DFT results

Crystal; System; Functional; Remark; Isotropic ²⁹Si hyperfine coupling a [MHz]; Axial ²⁹Si hyperfine coupling b (A∥ = a + 2b) [MHz]
diamond cubic silicon; vanadium in an interstitial position, charge 0, spin 5/2, about Td symmetry, nucleus: Si with 4 Si at 2.35 to 2.40 Å and 1 V at 2.72 Å, 2.72 Å from the atom with the most spin, mean of 6 alike; HSE06 hybrid DFT; "the ground state is unsure; rough, as it's sensitive to the k-mesh; the isotropic part lacks core polarization"; 6.79; -1.53